Task: estimate the GGA-PBE result for SnGeBiSb3Te8 in Pm, no. 6.
Answer: energy of mixing from Ge2BiSb3Te8 and Sn2BiSb3Te8 in the Pm structure 2.919 meV/atom